First-principles data

compound; symmetry; functional; energy relative to the composition-weighted average of In2Te and Tl2Te in their P63/mmc forms [meV/atom]
TlInTe; Cmc21; PET-OMAD-S (machine-learned potential); 0.409